DFT results

an antiparallel bilayer of GaSe-type AlTe in AbbA AccA stacking (atomic planes listed from the bottom, A/B/C for anions and a/b/c for cations) was studied in HSE06-D3(BJ) on r2SCAN+rVV10 geometries (remark: not checked against measurements; sensitive to the layer spacing, which this method didn't relax), where its energy relative to AbbA BaaB stacking equals 126.52 meV per unit cell.
Within HSE06-D3(BJ) on r2SCAN+rVV10 geometries, a bilayer of GaSe-type GaInSe2 (Se-Ga-In-Se from the bottom) on GaSe-type GaInSe2 (Se-In-Ga-Se from the bottom) in AbbA CbbC stacking (atomic planes listed from the bottom, A/B/C for anions and a/b/c for cations) (remark: not checked against measurements; sensitive to the layer spacing, which this method didn't relax) is found to have an energy relative to AbbA BaaB stacking of -11.09 meV per unit cell.